Calculated properties

We ran r2SCAN on Ga6Mg in P4/nbm, no. 125 and found that its interband ε2 (0.5 eV) is 108, its interband ε2 (0.75 eV) is 90, its interband ε2 (1 eV) is 71, its interband ε2 (1.25 eV) is 62, its interband ε2 (1.5 eV) is 60 and its interband ε2 (2 eV) is 45. We ran r2SCAN on Hf2MoIr in Fm-3m and found that its interband ε2 (3 eV) is 23 and its interband ε2 (5 eV) is 10. When AuNi4Yb in F-43m, no. 216 is calculated with r2SCAN, the interband ε2 (3 eV) is 8.4 and the interband ε2 (5 eV) is 6.0. When Cu2Pd8Zr in C2/m, no. 12 is calculated with r2SCAN, the interband ε2 (3 eV) is 15 and the interband ε2 (5 eV) is 6.6. When Ga7CdBa2 in P-4m2, no. 115 is calculated with r2SCAN, the interband ε2 (0.5 eV) is 79, the interband ε2 (0.75 eV) is 40, the interband ε2 (1 eV) is 24, the interband ε2 (1.25 eV) is 23, the interband ε2 (1.5 eV) is 24 and the interband ε2 (2 eV) is 25. When AuNiLa2 in Pmc21, no. 26 is calculated with r2SCAN, the interband ε2 (0.5 eV) is 51, the interband ε2 (0.75 eV) is 50, the interband ε2 (1 eV) is 41, the interband ε2 (1.25 eV) is 31, the interband ε2 (1.5 eV) is 28 and the interband ε2 (2 eV) is 18. We ran r2SCAN on Al6IrCa in P4/mmm, no. 123 and found that its interband ε2 (0.5 eV) is 96, its interband ε2 (0.75 eV) is 50, its interband ε2 (1 eV) is 28, its interband ε2 (1.25 eV) is 17, its interband ε2 (1.5 eV) is 15 and its interband ε2 (2 eV) is 12. When Zn3AuNi4 in Pmma, no. 51 is calculated with r2SCAN, the interband ε2 (0.5 eV) is 83, the interband ε2 (0.75 eV) is 45, the interband ε2 (1 eV) is 35, the interband ε2 (1.25 eV) is 30, the interband ε2 (1.5 eV) is 24 and the interband ε2 (2 eV) is 16. We ran r2SCAN on ZrY2N3 in I4/mmm, no. 139 and found that its interband ε2 (0.5 eV) is 0.16, its interband ε2 (0.75 eV) is 0.13, its interband ε2 (1 eV) is 0.31, its interband ε2 (1.25 eV) is 0.93, its interband ε2 (1.5 eV) is 1.0 and its interband ε2 (2 eV) is 0.29. When PdY2Sb2 in P63mc, no. 186 is calculated with r2SCAN+rVV10, the interband ε2 (3 eV) is 9.9 and the interband ε2 (5 eV) is 9.7. We ran r2SCAN on Al4PdSc in Cmcm, no. 63 and found that its interband ε2 (3 eV) is 17 and its interband ε2 (5 eV) is 7.2. When Zn2Ag2Ba3 in Immm, no. 71 is calculated with r2SCAN, the interband ε2 (0.5 eV) is 56, the interband ε2 (0.75 eV) is 35, the interband ε2 (1 eV) is 32, the interband ε2 (1.25 eV) is 27, the interband ε2 (1.5 eV) is 21 and the interband ε2 (2 eV) is 9.6. When CuSc6C4 in Cmcm, no. 63 is calculated with r2SCAN, the interband ε2 (3 eV) is 9.5 and the interband ε2 (5 eV) is 7.5. We ran r2SCAN on ScTi3Pd12 in P4/mmm and found that its interband ε2 (0.5 eV) is 2.2, its interband ε2 (0.75 eV) is 8.1, its interband ε2 (1 eV) is 19, its interband ε2 (1.25 eV) is 36, its interband ε2 (1.5 eV) is 46 and its interband ε2 (2 eV) is 48. We ran r2SCAN on RbAu5 in P6/mmm and found that its interband ε2 (0.5 eV) is 73, its interband ε2 (0.75 eV) is 18, its interband ε2 (1 eV) is 8.6, its interband ε2 (1.25 eV) is 6.4, its interband ε2 (1.5 eV) is 7.2 and its interband ε2 (2 eV) is 7.5. We ran r2SCAN on AlZn2MgBa in I-4m2, no. 119 and found that its interband ε2 (3 eV) is 11 and its interband ε2 (5 eV) is 3.9.